compound & symmetry & method & result \\
\hline
trigonal BiBaTeO$_{6}$ & P312 & r2SCAN & mean Bader basin volume (Ba) 26.7 Å³; mean Bader basin volume (Bi) 16.4 Å³; mean Bader basin volume (Te) 8.8 Å³; mean Bader basin volume (O) 16.9 Å³ \\
orthorhombic Fe$_{2}$Y$_{7}$Se$_{2}$ & Imm2 & r2SCAN & mean Bader basin volume (Y) 20.5 Å³; mean Bader basin volume (Fe) 34.9 Å³; mean Bader basin volume (Se) 32.5 Å³ \\
VIr2Al8 & Immm & r2SCAN & mean Bader basin volume (V) 15.3 Å³; mean Bader basin volume (Ir) 37.3 Å³; mean Bader basin volume (Al) 9.3 Å³ \\
orthorhombic MoVSr$_{2}$O$_{6}$ & Cmme & r2SCAN+U & mean Bader basin volume (Sr) 15.6 Å³; mean Bader basin volume (V) 6.8 Å³; mean Bader basin volume (Mo) 9.9 Å³; mean Bader basin volume (O) 12.3 Å³ \\
orthorhombic Al$_{2}$Ca & Imma & r2SCAN & mean Bader basin volume (Ca) 14.9 Å³; mean Bader basin volume (Al) 26.5 Å³ \\
orthorhombic Ba$_{5}$Te$_{4}$S & Immm & r2SCAN+rVV10 & mean Bader basin volume (Ba) 29.5 Å³; mean Bader basin volume (Te) 55.0 Å³; mean Bader basin volume (S) 42.6 Å³ \\
HfCuGe & Pnma & r2SCAN & mean Bader basin volume (Hf) 14.5 Å³; mean Bader basin volume (Cu) 13.7 Å³; mean Bader basin volume (Ge) 18.9 Å³ \\
tetragonal AgTiZr$_{4}$ & P4/mmm & r2SCAN & mean Bader basin volume (Zr) 21.4 Å³; mean Bader basin volume (Ti) 18.4 Å³; mean Bader basin volume (Ag) 24.4 Å³ \\
tetragonal ErBi$_{2}$O$_{4}$Cl & P4/mmm, no. 123 & r2SCAN & mean Bader basin volume (Er) 12.3 Å³; mean Bader basin volume (Bi) 19.8 Å³; mean Bader basin volume (O) 13.0 Å³; mean Bader basin volume (Cl) 28.2 Å³ \\
orthorhombic Bi$_{2}$Cs$_{8}$S & Immm & r2SCAN+rVV10 & mean Bader basin volume (Cs) 41.8 Å³; mean Bader basin volume (Bi) 70.1 Å³; mean Bader basin volume (S) 46.4 Å³ \\
GdThB8 & Cmmm & r2SCAN & mean Bader basin volume (Gd) 15.8 Å³; mean Bader basin volume (Th) 19.5 Å³; mean Bader basin volume (B) 8.8 Å³ \\
K2NaGaP2 & Ibam & r2SCAN+rVV10 & mean Bader basin volume (K) 23.2 Å³; mean Bader basin volume (Na) 9.5 Å³; mean Bader basin volume (Ga) 15.0 Å³; mean Bader basin volume (P) 39.3 Å³ \\
monoclinic Bi$_{5}$Ag$_{2}$Sr$_{5}$ & C2/m & r2SCAN+rVV10 & mean Bader basin volume (Sr) 21.5 Å³; mean Bader basin volume (Ag) 26.7 Å³; mean Bader basin volume (Bi) 46.6 Å³ \\
monoclinic RuGdO$_{4}$ & C2/c & r2SCAN & mean Bader basin volume (Gd) 14.0 Å³; mean Bader basin volume (Ru) 10.3 Å³; mean Bader basin volume (O) 12.3 Å³ \\
NaHP2O6 & C2/c & r2SCAN & mean Bader basin volume (Na) 9.3 Å³; mean Bader basin volume (H) 1.1 Å³; mean Bader basin volume (P) 3.0 Å³; mean Bader basin volume (O) 18.1 Å³ \\
tetragonal Ag$_{2}$PdTi & P4mm & r2SCAN & mean Bader basin volume (Ti) 11.2 Å³; mean Bader basin volume (Pd) 18.6 Å³; mean Bader basin volume (Ag) 18.1 Å³ \\